- A15 Ti$_3$Au: PBEsol+DMFT largest paramagnetic-state d-shell local moment at long times 0.208 Bohr magnetons, largest instantaneous d-electron local moment 1.666 Bohr magnetons
- Nb$_3$S$_4$ (space group P6$_3$/m), substitutional Te on the S site (6-fold site), 1 in 16: DFT (PBEsol) ΔE$_{sub}$ 2.60 eV
- (10$\bar{1}$0)-oriented Y$_2$ZrIr$_3$ surface (space group P6$_3$/mmc), 4.9 Å film: HSEsol near-Fermi-level density of states (DOS, window half-width ≈ 0.2 eV) 0.711 states/eV per atom
- Sr$_2$CuGe$_2$O$_7$ (space group P$\bar{4}$2$_1$m): r2SCAN meta-GGA lattice parameter a 8.296 Å, cell parameter along the c axis 5.208 Å, mass density 4.597 g cm⁻³, nearest-neighbor distance averaged over all atoms 1.899 Å, separation of the closest pair of atoms 1.723 Å
- HNiOCl (space group R3m), (010) surface, 9.7 Å film: PBEsol+DMFT largest paramagnetic-state d-shell local moment at long times 1.878 Bohr magnetons, largest instantaneous d-electron local moment 1.911 Bohr magnetons
- HgZn$_3$S$_4$ (space group P$\bar{4}$3m), substitutional In on the Hg site, 1 in 4: SG4 calculated largest eigenvalue gap in the neighborhood of the Fermi level 1.243 eV, calculated HOMO-LUMO gap 0.000 eV
- Na5InO4 (space group Pmmn): PBEsol+D3(BJ) (remark: doubtful: it includes the strain energy of another functional's geometry) formation enthalpy -1.54 eV/atom
- diamond (C): r2SCAN meta-GGA lattice parameter a 3.563 Å, mass density 3.527 g cm⁻³, nearest-neighbor distance averaged over all atoms 1.543 Å, smallest separation between two non-hydrogen atoms 1.543 Å; vs observed: a = 3.567 Å (diamond, natural diamond), density = 3.514 g/cm³ (diamond, theoretical (X-ray) density)
- K$_3$H$_2$GeNO$_3$ (space group P$\bar{1}$), neutral N vacancy, 40-atom cell: HSE06 hybrid DFT calculated largest eigenvalue gap in the neighborhood of the Fermi level 4.168 eV, calculated HOMO-LUMO gap 0.393 eV, total spin moment m$_s$ of the cell 1 Bohr magnetons, maximum local spin moment 0.034 Bohr magnetons
- (11$\bar{2}$0)-oriented CaTlSbCl$_6$ surface (space group P312), 14.0 Å film: HSE06 hybrid DFT calculated min. direct gap 4.019 eV
- HfCo$_4$Ga$_3$ (space group P4/mmm), substitutional Sc on the Hf site, 1 in 4: DFT (PBEsol) ΔE$_{sub}$ 0.00 eV
- GdVO4 (space group I41/a), (001) surface, 5.6 Å film: DFT (PBEsol) electron affinity (EA) 4.17 eV
- In$_3$AlSb$_4$ (space group R3m), substitutional Cd on the In site (site 3 of 3), 16.7% Cd: HSE06 hybrid DFT calculated HOMO-LUMO gap 0.000 eV
- (110)-oriented GaAl$_2$P$_3$ surface (space group C222$_1$), 15.5 Å film: DFT (PBEsol) electron affinity (EA) 4.68 eV
- Nb13W3 (space group Amm2): r²SCAN+SOC near-Fermi-level density of states (DOS, window half-width ≈ 0.4 eV) 1.137 states/eV per atom
- AsSBr (space group P21/m): r²SCANh calculated largest eigenvalue gap in the neighborhood of the Fermi level 1.890 eV, calculated HOMO-LUMO gap 1.890 eV; vs observed: AsSBr (phase not stated): band gap = 2.5 eV (temperature dependence of conductivity)
- (100)-oriented KNa$_2$P surface (space group Pmmn), 4.9 Å film: r2SCAN meta-GGA ionisation energy 2.52 eV
- CuAg$_3$Bi$_2$O$_6$ (space group Pc): HSE06 hybrid DFT (remark: doubtful: the cell and its end members may not have kept one structure) mixing energy relative to Ag$_2$BiO$_3$ and Cu$_2$BiO$_3$ in the Pc structure -0.052 meV/atom
- (11$\bar{2}$0)-oriented Hf$_4$C$_2$AsTe surface (space group P$\bar{6}$m2), 5.1 Å film: rev-vdW-DF2 work function 4.12 eV
- Bi2Ge2O7 (space group C2/m): r2SCAN meta-GGA V/N 14.8 Å3/atom
- Y5PtS4 (space group I4/mmm): SevenNet-l3i5 (machine-learned potential) wavenumber of the lowest-lying optical phonon at the Brillouin zone centre (negative if imaginary) 36.61 cm-1
- (110)-oriented ZrAgAl surface (space group Cmcm), 9.1 Å film: HSE06 hybrid DFT work function 3.23 eV
- Y$_5$Ru$_4$Ga (space group P4/mmm): PET-OMAD-S (machine-learned potential) compression modulus 98 GPa
- Cd$_4$HgS$_2$Se$_3$ (space group Cm), neutral Se vacancy (next to 3 Cd and 1 Hg), 30-atom cell: PBEsol0 calculated largest eigenvalue gap in the neighborhood of the Fermi level 1.535 eV, calculated HOMO-LUMO gap 1.535 eV